First-principles data

wurtzite-type AlN with calcium substituted on 33.3% and tantalum on 16.7% of the cation sites, stress-free, one quasi-random Al24Ca16Ta8N48 cell, single domain / LDA (remark: not checked against measurements; functionals disagree widely) / piezoelectric tensor component e33: 2.84 C/m²
rupture of the Si–N linkage of Si(NHSiH3)2F–NHSiH3 (a molecular model of silicon nitride) on reaction with the F⁻ ion in water, 3 further explicit waters, etchant at 1 mol/L, associative path / LC-ωPBE-D3(BJ)/SMD//B3LYP-D4 (remark: this method missed its lab check) / relative Gibbs energy of intermediate 3 (adduct, 25 °C, separated reactants = 0): 54.8 kJ mol⁻¹ / ΔG(INT4) vs. separated reactants (adduct, 25 °C): 56.3 kJ mol⁻¹ / free energy of the Si–N bond-breaking transition state TS4 relative to the isolated reactants at 25 °C: 59.7 kJ mol⁻¹ / Gibbs free energy change from the separated reactants to the product complex at 25 °C: -10.8 kJ mol⁻¹
SiCl3I* → SiCl3* + I* on Si-terminated C54-TiSi2(111) (8.8 preadsorbed Si/nm²), 1.36 nm² cell / optB88-vdW//rev-vdW-DF2 (remark: the same calculation in rev-vdW-DF2 missed its lab check on clean surfaces' barriers; it binds differently on the clean surface) / coverage-induced shift of the transition-state energy from its clean-surface value, both relative to the gas phase: 0.12 eV
amorphous mixed oxide of indium, gallium and zinc in the atomic proportions 1:3:2, O atom (bonded to 1 Ga and 2 Zn at 1.80 to 2.00 Å), defect-free, quenched sample 4 / r2SCAN (remark: such values missed their lab check; a learned potential made the glass) / ¹⁷O quadrupole coupling C_Q (eQV_zz/h): 5.22 MHz / EFG asymmetry parameter η: 0.79
CH2C* + O* → CHC* + OH* step on the (111) surface of Ni / rev-vdW-DF2 (remark: this method missed its lab check) / Ea relative to separately adsorbed reactants: 1.41 eV
vacuum-separated HfO2 (011) slab containing 8 cation planes and constructed from the non-centrosymmetric orthorhombic structure (space group Pca2_1), polar axis c, 1×2 cell, with 3 × (OH⁻ added on the positive face and H⁺ added on the negative face) per 74 Å² cell / PBEsol on r²SCAN+rVV10 geometries (remark: not checked against measurements) / energy of the parent bulk crystal relative to the bulk monoclinic (P21/c) phase: 60.0 meV per cation
Si in Fd-3m, interstitial S at the 30° Shockley partial, Burgers vector 1/6⟨112⟩, line along ⟨110⟩, glide plane (111), core structure: glide set, with its core atoms paired along the line, one defect per 15.4 Å of line / r2SCAN (remark: this method missed its lab check) / binding energy to the dislocation in charge state 0 (positive = attractive): 1.82 eV
high-pressure monoclinic NbS3, r2SCAN structure, axes b < a < c / r2SCAN (remark: without dispersion, so weakly bound layers or chains may lie too far apart) / average Fermi velocity: 4.83 ×10⁵ m/s
amorphous Ga-Zn oxide (Ga:Zn = 1:2), H atom (neighbours Ga at 1.69 Å (which has 3 O), Zn at 1.71 Å (3 O); nearest O at 2.73 and 2.81 Å) at an O vacancy holding one H (charge 0; as H on metal; the missing O was bonded to 2 Ga and 1 Zn; nearest metals Zn at 1.6 Å, Ga at 1.8 Å, Zn at 3.0 Å, Ga at 3.0 Å and Zn at 3.4 Å) / r2SCAN (remark: a learned potential made the glass; this form is never the stable one in HSE06) / integrated s spin density within the atom's PAW sphere: 0.001 electrons
the reaction Mo((CH3)3CN)2(N(CH3)2)2(g) + 9 H2(g) → Mo(s) + 2 N2(g) + 12 CH4(g) / ωB97M-V with measured sublimation enthalpies (remark: this method missed its lab check) / enthalpy of reaction at 298 K: -9.15 eV
clean (111) surface of platinum in comparison with amorphous SiO2 bearing 4.1 OH per square nanometer, initial uptake of MoCl5 after the inhibitor bis(dimethylamino)dimethylsilane (100 Pa; a layer with a one-molecule gap in each cell wherever it stays), precursor at 10 Pa / transition-state theory on rev-vdW-DF2//r²SCAN+rVV10 (no better than guessing on published processes) (remark: this method missed its lab check on sticking probabilities; first steps on ideal surfaces, not a film's selectivity; one patch of a glass that a learned potential made; the slab has a lower form; this approach missed its lab check on selectivity; uptake on Pt(111) may be too high) / log10(R_Pt(111)/R_SiO2) for uptake at 250 °C: 6.9
bare W(110) surface, C atom (bonded to H and 2 C, and to 2 W of the surface; one of 2 alike) of intact adsorbed (2,4-dimethylpentadienyl)(ethylcyclopentadienyl)ruthenium, coverage 0.88 per nm² / r²SCAN+rVV10 (remark: partly dissociated, with a bond stretched by over 18%) / internuclear distance of the carbon-hydrogen bond: 1.14 Å / C-C bond distance: 1.49 Å / shortest C–W_surf bond distance: 2.23 Å / length of the longest bond from carbon to surface tungsten: 2.36 Å / height along the surface normal, measured from the adsorbate-free slab's topmost heavy atom: 1.9 Å
two-atom system of uncharged Co and Sn in free space, lowest electronic state found, spin-unrestricted / scalar-relativistic LDA (remark: unlike r2SCAN's) / difference between the numbers of majority- and minority-spin electrons at 0.5 Å: 1 / difference between the numbers of majority- and minority-spin electrons at 0.7 Å: 1
amorphous oxide of In and Zn in the atomic ratio 1:3, O atom (bonded to 1 In and 4 Zn; 3.39 Å from the defect) at interstitial H (charge +1; as a hydroxyl; nearest metals Zn at 2.5 Å, Zn at 2.5 Å, Zn at 2.5 Å, Zn at 2.6 Å and Zn at 2.7 Å) / r2SCAN (remark: such values missed their lab check; a learned potential made the glass) / ¹⁷O quadrupole coupling C_Q (eQV_zz/h): 2.87 MHz / EFG asymmetry parameter η: 0.42
α-Al2O3 in R-3c, Ru on Al's site, net spin 1 μB at charge 0 and 0 μB at charge -1 / HISS (remark: such values missed their lab check) / structural relaxation energy of the q = 0 state from the atomic positions of the q = -1 state: 1.15 eV / SHR in charge state 0, from the geometry of charge state -1: 13 / effective vibrational quantum ħΩ at charge 0 along the generalized coordinate Q between charge states 0 and -1: 79 meV / structural relaxation energy of the q = -1 state from the atomic positions of the q = 0 state: 1.13 eV / SHR in charge state -1, from the geometry of charge state 0: 13 / effective vibrational quantum ħΩ at charge -1 along the generalized coordinate Q between charge states 0 and -1: 77 meV
vacuum-separated ZrO2 (001) slab containing 3 cation planes and constructed from the non-centrosymmetric orthorhombic structure (space group Pca2_1), polar axis c, with 1 × (F⁻ added on the positive face and O replaced by F on the negative face) per 27 Å² cell / one-shot HSE06 on r²SCAN+rVV10 orbitals and geometries (remark: not checked against measurements; rough, as the bare film leaves this phase) / energy of reaction of HF with the clean slab to give surface charges and H2O, per charge pair (negative if downhill): -1.086 eV
a Si dangling bond (backed by three O) near the interface of nitrided SiO2 on Si(110), 6.1 Å into the amorphous SiO2 from interface 1, total charge 0, reaction: Si• + H2 → Si-H + H / LC-ωPBE (remark: one path at one site in one model; the same calculation in HSE06 missed its lab check) / initial-state energy on the reaction path, measured from the bare neutral dangling bond and isolated H2: 0.04 eV / relative energy of the transition state (zero: separated neutral dangling bond and H2 gas molecule): 0.56 eV / final-state energy on the reaction path, measured from the unreacted neutral dangling bond and isolated H2: 0.32 eV / total-energy change from separated reactants to separated products: 0.28 eV
seventh transition state in the aqueous cleavage of the Si-N bond of Si(NHSiH3)F2-NHSiH3 (a cluster model of silicon nitride) by water (helped by H3PO4), 3 further explicit waters, etchant at 1 mol/L, associative path; at this point: H transfer / ωB97M-V/SMD//B3LYP-D4 / WBI(Si–N_leaving): 0.55 / central Si atomic charge (IAO): 1.91 e / IAO atomic charge on the departing N atom: -0.95 e
bare GaN(10-10), O atom (bonded to H and C, and to Ga of the surface; donating an H bond to N) of intact adsorbed EtOH, coverage 1.01 per nm² / HSE06 ΔSCF on r²SCAN+rVV10 geometries (remark: not checked against measurements; at best metastable, as a reacted form is lower) / core-level O 1s binding-energy shift (relative to O bonded to H and C in gaseous EtOH): -1.45 eV
α-Si3N4, Fe_Si defect, on the 6c site with 4 N neighbours at a mean 1.74 Å / r²SCAN with HSE06 band edges (remark: not converged with the cell's size; less sure for a partly filled d or f shell; a charge may not be stable; the carriers may be the host's own; the host's gap may be too narrow; this method missed its lab check) / (2+/+) CTL above the VBM: 0.05 eV / (2+/+) CTL below the CBM: 6.08 eV
gaseous HfCl3(Me-amd)⁻, doublet, anion of: trichloro(N,N'-dimethylacetamidinato)hafnium / ωB97X-D3(BJ) / Hf partial atomic charge (Hirshfeld): 0.59 e / least positive Hirshfeld partial charge among the chlorine atoms: -0.33 e / most positive chlorine Hirshfeld atomic charge: -0.30 e / Hirshfeld charge on the N,N'-dimethylacetamidinato ligand: -0.63 e / integrated spin density on the Hf atom (Hirshfeld partitioning): 0.13 / lowest Hirshfeld spin population on a single Cl atom: 0.00
the gas-phase protolysis TaBr5 + HCl → TaBr4Cl + HBr / ωB97X-D3(BJ) / r(Ta–Cl) for the bond formed in the first product: 2.31 Å / Mayer bond order between the newly bonded Ta and Cl atoms in the first product: 1.17 / net atomic charge of Ta in the first product by Hirshfeld partitioning: 0.50 e / H-Br distance (new bond, second product): 1.42 Å / Mayer bond index for the H-Br bond formed in the second product: 0.99
reduced-density amorphous InGaZnO4 (ρ = 5.53 g cm⁻³), O atom (bonded to 2 Ga and 1 Zn at 1.84 to 1.93 Å), defect-free, quenched sample 3 / HSE06 on r²SCAN geometries (remark: such values missed their lab check; a learned potential made the glass) / ¹⁷O quadrupole coupling C_Q (eQV_zz/h): 6.31 MHz
Ru-rich anti-phase boundary on the (2 1 0) plane with translation vector 1/2[1 -1 1] in RuAl (CsCl structure) / r2SCAN / excess volume per area (against the perfect crystal with as many atoms): 0.16 Å / shortest Al–Al interatomic distance: 2.81 Å / shortest Al–Ru interatomic distance: 2.52 Å / shortest Ru–Ru interatomic distance: 2.60 Å
the gas-phase reaction HfCl3(OMe) → HfCl3 + OMe / r²SCAN-D4//PBE0-D3(BJ) (remark: not checked against measurements) / ΔH_diss(298 K) of the bond: 491.0 kJ mol⁻¹
the reaction Ru(EtCp)(dmpd)* → Ru(CH3C(CH)CHC(CH2)CH3)(EtCp)* + H* on Ru(0001) precovered with 1.3 (EtCp) per nm², 1.59 nm² cell, dmpd: 2,4-dimethylpentadienyl / rev-vdW-DF2 (remark: this method missed its lab check on clean surfaces' barriers; the barrier may be too high, as the path starts above the reactants' lowest state) / energy barrier for the surface reaction from the adsorbed initial state: 0.71 eV / coverage-induced shift of the transition-state energy from its clean-surface value, both relative to the gas phase: 0.63 eV
otherwise H-passivated Si(110) surface, reaction Si2H6(g) → Si2H5* + H* (dissociative adsorption; Si2H5 goes to the Ge atom and H to the Si atom) at two bonded surface atoms (bare Si and bare Ge), 1.25 nm² cell / r²SCAN+rVV10 / d(Si-Ge) of the new bond, product: 2.40 Å / d(H-Si) of the new bond, product: 1.50 Å
gaseous MnI(CO)4, name: tetracarbonyliodomanganese / B2GP-PLYP-D3(BJ)//ωB97X-D3(BJ) (remark: not checked against measurements; the double hybrid and the other functionals disagree) / vertical IP: 9.35 eV
gas-phase dissociation ZnMe2(NMe3) → ZnMe(NMe3) + CH3 / ωB97M-V//ωB97X-D3(BJ) (remark: not checked against measurements) / ΔE_diss(0 K): 3.22 eV
the aqueous cleavage of the Si-O bond of Si(OSiH3)2F-OSiH3 (a cluster model of SiO2) by two HF, 3 further explicit waters, etchant at 1 mol/L, its parts already together, associative path / ωB97M-V/SMD//B3LYP-D4 (remark: this method missed its lab check) / Gibbs free energy of the reactant complex relative to the separated reactants at 25 °C: 34.7 kJ mol⁻¹ / G_rel of the Si–F bond-forming, H-transfer transition state TS1 (25 °C, zero at separated reactants): 57.7 kJ mol⁻¹ / relative free energy ΔG of the adduct IM1 at 25 °C (separated reactants taken as zero): 35.5 kJ mol⁻¹ / Gibbs free energy of TS2 (2 H transfers) relative to the separated reactants at 25 °C: 48.4 kJ mol⁻¹ / Gibbs free energy change from the separated reactants to the second intermediate, an adduct, at 25 °C: 46.0 kJ mol⁻¹ / ΔG(TS3, Si–O cleavage) vs. separated reactants at 25 °C: 55.5 kJ mol⁻¹
interstitial H in amorphous In-Ga-Zn oxide (In:Ga:Zn = 2:1:2), 161-atom sample no. 7 / HISS (remark: a learned potential made the glass; the activation energy is too high, to judge by measurements) / long-range Em from the lowest-energy site in the +1 charge state: 1.64 eV
SiF-covered Si-terminated NbSi2(10-12), 1.53 nm² cell / r²SCAN+rVV10//rev-vdW-DF2 (remark: not checked against measurements; the surface itself rearranges; at best metastable in rev-vdW-DF2; lies above a mixture of thinner and denser layers in rev-vdW-DF2) / average formation energy ΔE_form per adsorbed species at 12.4 adsorbates/nm², with gaseous HF, SiH4 and H2 as references: -1.25 eV